At the r²SCAN level, Al in fcc Cu: grain-boundary diffusion, Σ9 (221)[1$\bar{1}$0] symmetric tilt (remark: this method missed its lab check) shows a segregation energy from its most stable site in bulk Cu (negative if bound) of -0.02 eV.